{"compound": "amorphous Zr0.9Ga0.1O1.95 on top of 4H-SiC", "method": "r2SCAN with hybrid band edges", "remark": "a learned potential made the glass", "valence-band offset ΔEv (barrier for holes from 4H-SiC into Zr0.9Ga0.1O1.95) [eV]": 2.12}
{"compound": "crystalline Ta3Ru–amorphous alumina interface", "method": "r2SCAN with HSE06 band edges", "remark": "a learned potential made the glass; doubtful", "hole barrier height [eV]": 4.401}
{"compound": "crystalline Pt3W on amorphous HfO2 with 4.5 O/nm² between them", "method": "r2SCAN with HSE06 band edges", "remark": "a learned potential made the glass; doubtful", "hole barrier height [eV]": 2.594}
{"compound": "amorphous Ga0.6Ti0.4O1.7 on GaN", "method": "r2SCAN with hybrid band edges", "remark": "a learned potential made the glass", "valence-band offset ΔEv (barrier for holes from GaN into Ga0.6Ti0.4O1.7) [eV]": 1.164}